DFT results

Task: estimate the RPBE on r2SCAN+rVV10 geometries result for a capacitor at V = 0 (film: wurtzite Al$_{0.75}$Y$_{0.25}$N (0001), both electrodes: NiSi$_{2}$ (111) with Si termination) (8 cation planes thick, ordered alloy with zigzag chains of the rarer cation, fluorite-type NiSi2 strained to fit the film, abrupt single-domain model) (remark: the same calculation in r2SCAN+rVV10 missed its lab check; includes any change in the interface's bonding).
Answer: electron barrier change ΔΦ$_{n}$ upon polarization switching (away from the electrode minus toward it) 0.32 eV

Q: What does r2SCAN+rVV10 give for the HCl adsorption complex on clean Pt(111) (coverage 0.94 per nm², reacted: split into Cl (on Pt) and H (on Pt), 1 Cl-H bond opened) (remark: this method missed its lab check; other products may be lower)?
A: The reactive adsorption energy from the gas (negative if exothermic) is -1.29 eV.

Q: What does r2SCAN give for an In atom (with a share of the trapped electrons; neighbours O at 2.16, 2.16, 2.21 and 2.29 Å; nearest metal Zn at 2.79 Å; 1.71 Å from the defect) at an O vacancy (charge 0; the missing O was bonded to 1 In and 3 Zn; nearest metals Zn at 1.6 Å, In at 1.7 Å, Zn at 1.8 Å, Zn at 2.8 Å and Zn at 3.3 Å) in amorphous form of InGaZnO$_{4}$ (remark: a learned potential made the glass; includes a lasting rearrangement of the glass)?
A: The change in atomic-sphere s occupancy Δn$_{s}$ (same atom, with the defect minus without) is 0.10.

Q: What does ωB97M-V/C-PCM//B3LYP-D4 give for the wet-etch reaction in which liquid water breaks the Ge-Ge bond of germanium modeled as a Ge(GeH$_{3}$)$_{2}$(OH)-GeH$_{3}$ cluster (in neat water with 3 additional explicit waters, direct route without adduct formation) (remark: this method missed its lab check; in ωB97M-V/SMD it lies below a neighboring minimum, so is no barrier from that side)?
A: The Gibbs free energy of the second transition state (H transfer) relative to the separated reactants at 25 °C is 128.5 kJ/mol.

Task: estimate the r2SCAN-D4//ωB97X-D3(BJ) result for gaseous GeCl4(NH3) (name: amminetetrachlorogermanium) (remark: not checked against measurements).
Answer: vertical ionisation energy (VIE) 10.19 eV, vertical electron affinity EA_v 0.76 eV, adiabatic electron affinity (anion is a weakly bound complex of fragments) 2.15 eV and vertical detachment energy of the anion (weakly bound fragments) 3.66 eV

Task: estimate the CCSD(T)//ωB97X-D3(BJ) result for O⁺ fragment ion production via e⁻ + GaO(OH) → Ga(OH) + O⁺ + 2e⁻ in the gas phase (remark: not checked against measurements).
Answer: thermochemical onset at 0 K 16.78 eV

Q: What does B2GP-PLYP-D3(BJ)//ωB97X-D3(BJ) give for the gas-phase dissociative ionization e⁻ + SeMeBr → SeMe + Br⁺ + 2 e⁻ (remark: not checked against measurements)?
A: The thermochemical onset at 0 K is 13.80 eV.

Q: What does r2SCAN give for shear displacement of 1/3[20-2-1] across the (01-12) slip plane in Ga$_{2}$O$_{3}$ (No. 167) (d = 1.43 Å between the atomic planes on either side of the cut)?
A: The length of the slip vector, b is 7.295 Å.